tetragonal NbZrAs (I4/mmm) | DFT-HSE06 | G_H: 60.95 GPa | E_VRH: 162.9 GPa | C11: 204.9 GPa | C12: 184.5 GPa | C13: 94.23 GPa | C33: 336.6 GPa
tetragonal SnRh2Y (I4/mmm), strained +3% in shear between [110] and [001] | DFT-r2SCAN | lowest Γ-point phonon frequency excluding acoustic modes (imaginary reported as negative): 115.3 cm^-1